AgF6Zn (space group R-3)
functional: r2SCAN
constant-volume specific heat capacity at 298 K: 0.597 J g⁻¹ K⁻¹